Calculated properties

Mg3Zn5O8 [P3m1], +2% biaxial strain in the (11-20) plane, other dimensions held; PBEsol; average electron effective mass 0.23 m_e
orthorhombic BaMgTe2O7 [Ama2, orthorhombic], under uniaxial strain of +3% in the [100] direction; LAK; average electron effective mass 1.00 m_e